Simulation summary

At the DFT-r2SCAN level, a junction of two fcc Cu(111) electrodes with 12 S atoms per nm² between them (listed from the bottom up, close-packed rows parallel, the two leads aligned) (remark: this method missed its lab check; an idealized interface; the parted faces rebuild) shows a work of separation for the easiest cleavage plane of 0.66 J/m^2.
According to DFT-PBEsol, two hcp ruthenium(0001) electrodes joined by 3.5 oxygen atoms per square nanometre (listed from the bottom up, close-packed rows parallel) (remark: the same calculation in r2SCAN missed its lab check; an idealized interface; the parted faces rebuild) has a work of separation for the easiest cleavage plane of 4.63 J/m^2.